Relaxed structures from a DFT study of the reaction Al(CH3)2Cl* → Al(CH3)Cl* + CH3* on Al-terminated RuAl(100) precovered with 6.5 CH3 per nm²

They can include metastable forms and reference structures, such as a clean host or a free molecule. Learned potentials proposed many of the starting structures, and made any amorphous part.

A slab (Al48C7H21Ru36), relaxed in rev-vdW-DF2 with the first 48 atoms held:
112
Lattice="10.7907 0 0 -4.1503 9.9606 0 0 0 27.5" pbc="T T F"
Al 0 0 6
Al 4.15 0.83 6
Al 8.3 1.66 6
Al 1.66 2.49 6
Al 5.81 3.32 6
Al -0.83 4.15 6
Al 3.32 4.98 6
Al 7.471 5.81 6
Al 0.83 6.64 6
Al 4.98 7.471 6
Al -1.66 8.3 6
Al 2.49 9.131 6
Ru 2.075 0.415 7.496
Ru 6.225 1.245 7.496
Ru -0.415 2.075 7.496
Ru 3.735 2.905 7.496
Ru 7.886 3.735 7.496
Ru 1.245 4.565 7.496
Ru 5.395 5.395 7.496
Ru -1.245 6.225 7.496
Ru 2.905 7.056 7.496
Ru 7.055 7.886 7.496
Ru 0.415 8.716 7.496
Ru 4.565 9.546 7.496
Al 0 0 8.993
Al 4.15 0.83 8.993
Al 8.3 1.66 8.993
Al 1.66 2.49 8.993
Al 5.81 3.32 8.993
Al -0.83 4.15 8.993
Al 3.32 4.98 8.993
Al 7.471 5.81 8.993
Al 0.83 6.64 8.993
Al 4.98 7.471 8.993
Al -1.66 8.3 8.993
Al 2.49 9.131 8.993
Ru 2.075 0.415 10.489
Ru 6.225 1.245 10.489
Ru -0.415 2.075 10.489
Ru 3.735 2.905 10.489
Ru 7.886 3.735 10.489
Ru 1.245 4.565 10.489
Ru 5.395 5.395 10.489
Ru -1.245 6.225 10.489
Ru 2.905 7.056 10.489
Ru 7.055 7.886 10.489
Ru 0.415 8.716 10.489
Ru 4.565 9.546 10.489
Al 0.009 0.001 11.98
Al 4.163 0.847 11.961
Al 8.293 1.668 12.003
Al 1.657 2.486 11.962
Al 5.829 3.354 12.014
Al -0.852 4.125 11.996
Al 3.336 4.985 11.995
Al 7.452 5.798 12.025
Al 0.826 6.648 11.958
Al 4.976 7.458 11.994
Al -1.674 8.271 11.965
Al 2.507 9.141 11.974
Ru 2.079 0.4 13.463
Ru 6.238 1.292 13.515
Ru -0.457 2.048 13.533
Ru 3.764 2.952 13.519
Ru 1.227 4.562 13.46
Ru -1.261 6.165 13.513
Ru 2.926 7.037 13.507
Ru 7 7.888 13.532
Ru 0.413 8.726 13.491
Ru 4.632 9.546 13.522
Ru 7.896 3.733 13.596
Ru 5.388 5.416 13.591
Al 4.147 0.861 14.749
Al 1.658 2.49 14.707
Al 0.827 6.632 14.733
Al -1.682 8.265 14.726
Al 2.52 9.142 14.723
Al 0.077 0.029 15.082
Al 8.279 1.618 15.093
Al 5.822 3.368 15.108
Al -0.806 4.098 15.095
Al 3.264 4.979 15.071
Al 7.478 5.838 15.098
Al 4.943 7.477 15.106
C 0.582 0.21 17.023
C 8.049 1.133 17.023
C 2.756 4.918 17.012
C 7.769 6.215 17.044
H 1.324 1.025 17.131
C 5.715 3.375 17.102
C -0.636 4.003 17.084
C 4.744 7.56 17.095
H 8.507 0.154 17.214
H 1.927 5.622 17.212
H -1.945 6.358 17.233
H 6.976 1.042 17.256
H 2.378 3.918 17.292
H 7.254 7.139 17.336
H -0.018 3.142 17.391
H 3.696 7.756 17.381
H -3.07 9.26 17.402
H 5.036 2.59 17.484
H 5.331 4.337 17.464
H -0.174 4.903 17.517
H 6.695 3.221 17.57
H -1.618 3.883 17.562
H 5.035 6.611 17.566
H 5.363 8.345 17.553
H 10.548 0.442 17.711
H 8.48 1.842 17.746
H 3.554 5.169 17.72
H 7.426 5.423 17.728
